Calculated properties

At the r2SCAN on r2SCAN+rVV10 geometries level, a surface W atom (bonded to 10 W, and to Cl of the adsorbate; level with the adsorbate-free surface's top heavy atom; one of 6 alike) beside the adsorbed product of the step TiCl2* → TiCl* + Cl* (earlier: TiCl4 dissociates at its bond to Cl, then the fragment gives Cl to the face) on clean W(110) (surface coverage 0.88 nm⁻²) (remark: the product may have lower forms) shows a ground-state q_Bader(W) of 0.15 e, a W Bader charge (core-hole state, incl. hole charge) of -0.42 e and a peak-to-peak variation of the initial-state tungsten 4f7/2 shift among like atoms of 0.06 eV.